* amorphous Ga-Zn oxide (Ga:Zn = 1:1), H atom (of a hydroxyl; nearest O at 0.977 and 2.00 Å; its O has Zn at 2.05 Å (which has 4 O), Zn at 2.05 Å (4 O), Ga at 2.19 Å (5 O)) at interstitial H (charge +1; as a hydroxyl; nearest metals Zn at 2.4 Å, Zn at 2.4 Å, Zn at 2.5 Å, Ga at 2.6 Å and Ga at 2.7 Å): HSE06 on r²SCAN geometries (remark: such values missed their lab check, which had only other elements; a learned potential made the glass; includes a lasting rearrangement of the glass) C_Q(²H) 0.259 MHz, η (EFG) 0.07
* V7Al45 intermetallic [C2/m, #12]: RPBE//rev-vdW-DF2 enthalpy of formation -0.15 eV atom⁻¹
* amorphous indium gallium oxide with an atomic In:Ga ratio of 3:1, O atom (bonded to 4 In; 3.54 Å from the defect) at an O vacancy (charge 0; the missing O was bonded to 4 In; nearest metals In at 1.9 Å, In at 2.1 Å, In at 2.3 Å, In at 3.0 Å and Ga at 3.2 Å): DFT-r2SCAN (remark: not checked against measurements; a learned potential made the glass; it may ionize in a larger cell; with the core hole its sign may differ) O 1s BE shift (initial state only) vs. mean O BE of the defect-free film 0.58 eV, defect-induced initial-state shift in the O 1s binding energy of the same atom 0.07 eV
* 2H-MoS2 [P63/mmc, #194], point defect Ta_i, optimal growth conditions for doping, Ta at -0.97 eV on a chemical-potential scale where the pure element is 0: r²SCAN+rVV10 with HSE06 band edges (remark: a lower state may be missing; not checked against measurements) E_f(q = +3, EF = E_VBM) 2.67 eV, E_f(q = +2, EF = E_VBM) 2.92 eV, E_f(q = +1, EF = E_VBM) 3.88 eV, formation energy with the Fermi level at midgap 4.40 eV
* gas-phase dissociative attachment (e + Fe(CO)2 → CO + Fe(CO)⁻): CCSD(T)//ωB97X-D3(BJ) (remark: not checked against measurements; some of this molecule's thresholds have a large triples correction; spin-contaminated) thermochemical reaction threshold ΔE(0 K) 0.45 eV
* amorphous Ga2O3, O atom (bonded to 3 Ga; 3.62 Å from the defect) at interstitial H (charge -1; as a hydroxyl; nearest metals Ga at 2.4 Å, Ga at 2.4 Å, Ga at 2.8 Å, Ga at 3.0 Å and Ga at 3.3 Å): HSE06 on r²SCAN geometries (remark: such values missed their lab check; a learned potential made the glass; metals trap two of the electrons, and in HSE06 such forms are almost never as stable as charge +1; includes a lasting rearrangement of the glass) oxygen-17 quadrupolar coupling C_Q 5.81 MHz
* alpha-Al2O3, point defect Mo_i, minimum-energy configuration at every charge state: DFT-HSE06 (remark: not checked against measurements) minimum principal component of the elastic dipole tensor for q = 0 (positive = expansive) 28.7 eV, middle principal value of the elastic dipole tensor Pij at q = 0 (positive = expands the crystal) 28.7 eV, largest principal value of the elastic dipole tensor in charge state 0 (positive for lattice expansion) 28.8 eV
* Si, nearest-neighbor Zn_Si–v_Si pair, minimum-energy configuration at every charge state: DFT-HSE06 relaxation volume at charge -1, Fermi level at the top of the valence band -23.7 Å3, charge-state -1 relaxation volume, Fermi level pinned to the conduction band edge -20.8 Å3, (dE_f/dε_∥)_min over orientations, (001) biaxial strain, tension positive, q = -1, EF = E_VBM 173 meV/%, upper bound over defect orientations of the formation energy change per unit tensile biaxial strain in the (001) plane, charge -1, Fermi level at VBM 200 meV/%, rate of change of the formation energy with uniaxial-stress tensile strain along [110], q = -1, Fermi energy at the valence band edge, lowest value over orientations 16 meV/%, formation energy change per unit tensile strain under [110] uniaxial stress, highest value over orientations, q = -1, EF at the valence band maximum 146 meV/%
* Al-for-Zn substitution at the (10-10) 180° domain wall of wurtzite-structure ZnO, IDB* (zigzag) domain wall, total defect charge q = +1, one per 201 Å² of wall area, no bowing or kinks during wall motion: PBEsol on r²SCAN+rVV10 geometries (remark: not checked against measurements) DW migration barrier, defect-free, same wall area 2.845 eV
* rutile TiO2 with 2 Al_Ti and 1 V_O per 16-f.u. cell, lowest arrangement found, (110) film at -2% biaxial strain, space group Fmm2, the ideal rutile cell's axes a ≤ b, single domain at 0 K and fixed strain: DFT-PBEsol (remark: the same calculation in r2SCAN+rVV10 missed its lab check; the rutile cell can't hold a distortion that may lower it; for one orientation of the dopants; undoped rutile TiO2 comes out much too soft) out-of-plane differential permittivity averaged over fields from −1 to +1 MV/cm 37.8, out-of-plane polarization change ΔP⊥ under a field of 1 MV/cm applied in the stiffer sense 2.87 μC cm⁻², stored energy density at an out-of-plane field of 1 MV/cm in the stiffer direction 1.39 J/cm³
* dissociative ionization channel e⁻ + GaH3(NH3)(g) → GaH3⁺(g, loosely bound fragments) + NH3(g) + 2 e⁻: r²SCAN-D4//ωB97X-D3(BJ) (remark: not checked against measurements) thermochemical reaction threshold ΔE(0 K) 11.04 eV
* gas-phase reaction GaH2(NCO) → GaH2 + NCO: a collision-limit estimate on r²SCAN-D4//PBE0-D3(BJ) (remark: not checked against measurements) log10 of the upper limit to the high-pressure-limit rate constant (s⁻¹) at 200 °C -29.9, log10 of the upper limit to the high-pressure-limit rate constant (s⁻¹) at 300 °C -21.6, log10 of the upper limit to the high-pressure-limit rate constant (s⁻¹) at 400 °C -15.8